Simulation summary

rev-vdW-DF2 predicts that the reaction MoO2Cl* → MoOCl* + O* on Mo(321) has a Mo-O bond length in the transition state (breaking bond) of 2.53 Å, an imaginary frequency of the transition state (magnitude, rigid slab) of 92 cm-1, a net adsorbate charge at the transition state from Bader analysis of -2.01 e and a ZPE correction to E_a,fwd of -0.01 eV.